First-principles data

Calculations on monoclinic CdMgPb4S2Se4 in Cm, No. 8 with LDA (remark: doubtful) yield a harmonic mean of the directional hole effective masses of 0.374 m_e.

With PBEsol, we obtain for SrCo2Pb2 in I4/mmm a C33 of 94.17 GPa, a C44 of 24.95 GPa, a polycrystalline Poisson's ratio ν (Hill average) of 0.345, a longitudinal sound speed in the polycrystalline material of 3.265 km/s, an aggregate shear-wave velocity VS of 1.588 km/s and an elastic Debye temperature θD of 190.2 K.

Calculations on monoclinic copper chromium scandium oxide (Cu2CrScO4) in P2/m, No. 10 (on the lattice of Cu2CrGaO4) with AM05 yield a magnetization M of 0.00 Bohr magnetons per atom.

Calculations on Sr2InBiO6 in C2/m with r2SCAN yield a calculated minimum direct band gap of 1.322 eV.

Calculations on BeZn2CdSe4 in P-42m (on the lattice of BeZn2CdS4) with r2SCAN yield a min. optical phonon freq. at Γ (imag. as negative) of 38.36 1/cm, a mean high-frequency relative permittivity of 6.287, a n∞ (orientational average) of 2.507 and a signed birefringence (nε − nω) of -0.020.

With PET-OMAD-S+D3(BJ) (machine-learned potential), we obtain for triclinic AlCuInLiS2Te2 in P1, No. 1 an aggregate shear-wave velocity VS of 2.011 km/s and an elastic Debye temperature θD of 235.3 K.

Calculations on MgY2Zn in Fm-3m with HISS yield a min. optical phonon freq. at Γ (imag. as negative) of 106.0 1/cm.

Calculations on Ir2CuPt in Fm-3m with PET-OMat-S (machine-learned potential) yield a cell volume per atom of 14.4 Å³/atom.

Calculations on Pd2CuIn in P4/mmm (on the lattice of Ag2CuIn) with r2SCAN yield a calculated band-gap energy of 0.00 eV.

Calculations on tetragonal AlP (aluminum phosphide) in I4mm, No. 107 with r2SCAN yield a cell volume per atom of 17.5 Å³/atom.

With MS-PBEl, we obtain for Sr2AuO4 in I4/mmm a cell volume per atom of 15.2 Å³/atom.

Calculations on KInC2O6 in R-3 (+0.8% biaxial strain in the (0001) plane) with r2SCAN yield an out-of-plane strain normal to (0001) of -1.181 %.